Simulation summary

| crystal | symmetry | case | functional | remark | result | measured |
|---|---|---|---|---|---|---|
| rhombohedral Mg2Cd3SeTe4 | #160 | - | MACE-MPA-0 (machine-learned potential) | - | volume 34.5 Å³/atom | - |
| rhombohedral Ag25Ge2 | #166 | long dopant–dopant distance | PBEsol | doubtful | density of states within about 0.4 eV of the Fermi level 0.235 states/eV per atom; interaction energy of the pair (negative for attraction) -0.054 eV | - |
| trigonal BaMnP2Se8 | #147 | - | r2SCAN | - | formation energy -0.61 eV/atom | - |
| Hg3HfS2Cl6 | P21/c | Te substituting for Cl (site 2 of 3), 1 in 24 | HSE06 | - | computed widest gap near the Fermi level 1.525 eV; computed gap between filled and empty levels 1.401 eV; net spin moment of the cell 1 μB; largest spin moment on one atom 0.533 μB | - |
| cubic ScAgZnAl | #216 | Ga-on-Al substitution, substitution level 1/8 | r²SCAN+D3(BJ) | - | substitution energy 0.18 eV | - |
| monoclinic Ga2Al3As5 (010) | #8 | slab thickness = 4.0 Å | HSE03 | - | electron affinity 3.55 eV | - |
| V2O3 | Ia-3 | Mn substituting for V (site 1 of 2), 1 in 16 | r²SCAN+rVV10 | - | density of states within about 0.4 eV of the Fermi level 0.425 states/eV per atom; spin polarisation near the Fermi level 99.99 %; net spin moment of the cell 34 μB; largest spin moment on one atom 4.135 μB | - |
| Cd4SSeTe2 | Amm2 | I substituting for Se, 1 in 4 | LDA | doubtful: it includes the strain energy of another functional's geometry | substitution energy 0.49 eV | - |
| orthorhombic TlCuZrSe3 | #63 | neutral Zr antisite on the Tl site, 36-atom cell, μi = μi(pure element) | HSE06 | doubtful: it includes the strain energy of another functional's geometry | formation energy 0.15 eV | - |
| monoclinic AlSeAt | #12 | neutral At vacancy defect, 36-atom cell, μi = μi(pure element) | r²SCAN+D3(BJ) | doubtful: it includes the strain energy of another functional's geometry | formation energy 2.41 eV | - |
| tetragonal ScPt6Zn | #123 | Ag-on-Zn substitution, substitution level 1/4 | r2SCAN | - | lattice constant a 3.948 Å; lattice constant c 7.888 Å; mean distance from the doped site to its 12 nearest neighbours 2.808 Å; change in volume per atom 0.789 % | - |
| tetragonal Al2Te5 | #87 | - | HSE06 | - | shear modulus (Hill average) 16.85 GPa; Young's modulus (Hill average) 36.79 GPa; elastic constant C11 36.66 GPa; elastic constant C12 -7.92 GPa; elastic constant C13 7.13 GPa; elastic constant C33 62.42 GPa | - |
| orthorhombic In2Sn5 (100) | #71 | slab thickness = 8.4 Å | WC | doubtful: it includes the strain energy of another functional's geometry | surface energy 0.46 J/m2 | - |
| monoclinic Y2NiGe | #11 | - | PBEsol | - | elastic Debye temperature 315.9 K | - |
| tetragonal Sr4YTe5 | #87 | neutral Y antisite on the Te site (next to 4 Sr and 2 Y), 30-atom cell, μi = μi(pure element) | PBEsol | - | formation energy 7.08 eV | - |
| tetragonal TiTaC2 | #99 | - | HSE06 | - | density of states within about 0.4 eV of the Fermi level 0.220 states/eV per atom | - |
| cubic Fe3Al | #225 | Ru-on-Fe substitution (next to 8 Fe), substitution level 1/24 | BEEF-vdW | - | density of states within about 0.4 eV of the Fermi level 0.986 states/eV per atom; spin polarisation near the Fermi level -43.56 %; net spin moment of the cell 49.28 μB; largest spin moment on one atom 2.431 μB | - |
| orthorhombic TaMoSi (100) | #62 | slab thickness = 6.8 Å | r2SCAN | - | density of states within about 0.2 eV of the Fermi level 0.623 states/eV per atom | - |
| monoclinic Rb2Na3Br5 | #12 | neutral Rb vacancy defect, supercell of 30 atoms | HSE06 | - | computed widest gap near the Fermi level 5.038 eV; computed gap between filled and empty levels 0.000 eV; net spin moment of the cell 1 μB; largest spin moment on one atom 0.137 μB | - |
| orthorhombic RbInPo (001) | #63 | slab thickness = 8.3 Å | r2SCAN | - | electron affinity 2.70 eV | - |
| NiAs-type MgSe | #194 | - | MACE-MPA-0+D3(BJ) (machine-learned potential) | - | formation energy -1.32 eV/atom | MgSe (NaCl type (B1), Fm-3m): formation enthalpy -272 kJ/mol (298 K) |
| HfTiMn4 | F-43m | Mo substituting for Ti, 1 in 4 | PBEsol+DMFT | - | largest lasting moment of a d shell in the paramagnet 0.927 μB; largest instantaneous moment of a d shell 2.239 μB | - |
| tetragonal RhPtNiAl3 (110) | #99 | slab thickness = 6.2 Å | PBEsol | - | surface energy 1.71 J/m2 | - |
| MgCd2S2Te | P3m1 | (11-20) surface, 8.5 Å film | HSE06 | - | mean distance to the nearest neighbour 2.511 Å; distance between the film's outermost nuclei 7.573 Å; shortest distance between two atoms 2.390 Å | - |